DFT results

crystal & space group & case & theory & volume [A^3/atom] \\
\hline
Ti$_{6}$W$_{3}$Ni$_{2}$Pd & Immm, #71 & - & EAM (force field) & 16.2 \\
Ta$_{2}$CuAl$_{5}$ & P4/mmm, #123 & - & r2SCAN & 15.5 \\
PtAg3 & Pm-3m & +2% uniaxial strain along [001] & PBEsol & 16.2 \\
ordered Cs$_{0.5}$K$_{0.5}$NaTe & P4mm, #99 & - & PET-OMat-S (machine-learned potential) & 39.0 \\